r²SCAN predicts that Cu diffusion along the (11-22)[1-100] symmetric tilt grain boundary in hcp Ru (remark: this method missed its lab check) has a Q along [11̄00] (formation + migration) of 4.03 eV, a Q along [112̄3̄] (formation + migration) of 3.47 eV, an activation energy in the easiest direction minus the bulk value of -1.28 eV and an activation energy in the easiest direction minus the bulk value, plus the segregation energy of -1.53 eV. RPBE gives sulfur diffusion along the coincidence-site-lattice interface between iridium (111) and nitrogen-terminated TiN(111) (16:13 surface unit cells, twist angle 13.9°, in-plane strain in TiN of 0.8% and 0.8%) (remark: the same calculation in r2SCAN missed its lab check; an idealized interface) a Q along [1̄01] (formation + migration) of 1.29 eV, a Q along [12̄1] (formation + migration) of 1.29 eV, an activation energy in the easiest direction minus the bulk value of -1.34 eV and an activation energy in the easiest direction minus the bulk value, plus the segregation energy of -3.60 eV. r²SCAN gives N diffusion along the Σ5 (310)[001] symmetric tilt grain boundary in bcc Ta (remark: this method missed its lab check) a Q along [001] (formation + migration) of 1.40 eV, a Q along [13̄0] (formation + migration) of 1.40 eV, an activation energy in the easiest direction minus the bulk value of -0.15 eV and an activation energy in the easiest direction minus the bulk value, plus the segregation energy of -0.67 eV. GGA-PBEsol predicts that intergranular diffusion of Al along the Σ5 (001) twist grain boundary of fcc Ir (remark: the same calculation in r2SCAN missed its lab check) has a Q along [310] (formation + migration) of 2.47 eV, a Q along [1̄30] (formation + migration) of 2.48 eV, an activation energy in the easiest direction minus the bulk value of -1.98 eV and an activation energy in the easiest direction minus the bulk value, plus the segregation energy of -2.23 eV. GGA-PBEsol predicts that Y diffusing along the Σ11 (113)[11̄0] STGB of fcc Rh (remark: the same calculation in r2SCAN missed its lab check) has a Q along [11̄0] (formation + migration) of 2.74 eV, a Q along [332̄] (formation + migration) of 3.34 eV, an activation energy in the easiest direction minus the bulk value of -0.73 eV and an activation energy in the easiest direction minus the bulk value, plus the segregation energy of -1.36 eV. r²SCAN gives zirconium diffusion in the Cu lattice (remark: this method missed its lab check) an Ea (diffusion, incl. any defect formation) of 1.55 eV. r²SCAN gives Ti diffusion along the coincident-site Mo(110)/TaN(0001) heterointerface (Ta-terminated, WC-type TaN) (15:14 surface unit cells, twist angle 0.4°, in-plane strain in TaN of 1.4% and -0.7%) (remark: this method missed its lab check; an idealized interface) a Q along [1̄11] (formation + migration) of 4.89 eV, a Q along [11̄2] (formation + migration) of 4.50 eV, an activation energy in the easiest direction minus the bulk value of -0.06 eV and an activation energy in the easiest direction minus the bulk value, plus the segregation energy of 0.06 eV. r²SCAN predicts that O diffusion along the coincidence interface of Ir(111) with N-terminated wurtzite AlN(000-1) (4:3 surface unit cells, twist angle 30°, in-plane strain in AlN of 1% and 1%) (remark: this method missed its lab check; an idealized interface; metastable, as the host can rebuild around the defect) has a Q along [1̄01] (formation + migration) of 0.98 eV, a Q along [12̄1] (formation + migration) of 0.98 eV, an activation energy in the easiest direction minus the bulk value of -1.88 eV and an activation energy in the easiest direction minus the bulk value, plus the segregation energy of -4.05 eV. r²SCAN gives Cu self-diffusion along the coincidence interface of Cu(111) with O-terminated α-Al2O3(0001) (13:4 surface unit cells, twist angle 13.9°, in-plane strain in Al₂O₃ of -4.2% and -4.2%) (remark: this method missed its lab check; an idealized interface; may depend on the cell's width; not relaxed in its magnetic state) a Q along [1̄01] (formation + migration) of 1.14 eV, a Q along [12̄1] (formation + migration) of 1.14 eV and an activation energy in the easiest direction minus the bulk value of -0.82 eV. GGA-PBEsol gives W self-diffusion along the Σ9 (221)[1-10] symmetric tilt grain boundary in bcc W (remark: the same calculation in r2SCAN missed its lab check) a Q along [11̄0] (formation + migration) of 1.57 eV and a Q along [114̄] (formation + migration) of 2.67 eV. RPBE gives Co diffusion along the coincidence interface of Ru(0001) with Ti-terminated TiN(111) (matched at 16:13 surface cells, rotated by 13.9°, TiN strained by 0.3% and 0.3%) (remark: the same calculation in r2SCAN missed its lab check; an idealized interface) a Q along [21̄1̄0] (formation + migration) of 3.89 eV, a Q along [011̄0] (formation + migration) of 3.89 eV, an activation energy in the easiest direction minus the bulk value of -0.69 eV and an activation energy in the easiest direction minus the bulk value, plus the segregation energy of -1.07 eV. r²SCAN gives C diffusion along the coincidence interface of Cu(111) with N-terminated wurtzite AlN(000-1) (13:9 surface unit cells, twist angle 13.9°, in-plane strain in AlN of -2.2% and -2.2%) (remark: this method missed its lab check; an idealized interface; the cell's two interfaces act on each other across the thin layer) a Q along [1̄01] (formation + migration) of 0.67 eV, a Q along [12̄1] (formation + migration) of 0.67 eV, an activation energy in the easiest direction minus the bulk value of -0.49 eV and an activation energy in the easiest direction minus the bulk value, plus the segregation energy of -1.07 eV. RPBE predicts that O diffusion along the coincidence interface of Ir(111) with O-terminated α-quartz SiO2(0001) (13:4 surface unit cells, twist angle 13.9°, in-plane strain in SiO₂ of -0.4% and -0.4%) (remark: the same calculation in r2SCAN missed its lab check; an idealized interface; metastable, as the host can rebuild around the defect; may depend on the cell's width) has a Q along [1̄01] (formation + migration) of 1.23 eV, a Q along [12̄1] (formation + migration) of 1.23 eV, an activation energy in the easiest direction minus the bulk value of -1.40 eV and an activation energy in the easiest direction minus the bulk value, plus the segregation energy of -4.23 eV. RPBE gives Ru solute diffusion in the bcc Mo lattice (remark: the same calculation in r2SCAN missed its lab check) an Ea (diffusion, incl. any defect formation) of 3.50 eV. RPBE predicts that silicon diffusion along the coincidence-site-lattice interface between rhodium (111) and titanium-terminated TiN(111) (16:13 surface unit cells, twist angle 13.9°, in-plane strain in TiN of -0.4% and -0.4%) (remark: the same calculation in r2SCAN missed its lab check; an idealized interface) has a Q along [1̄01] (formation + migration) of 2.34 eV, a Q along [12̄1] (formation + migration) of 2.34 eV, an activation energy in the easiest direction minus the bulk value of -0.28 eV and an activation energy in the easiest direction minus the bulk value, plus the segregation energy of -0.27 eV.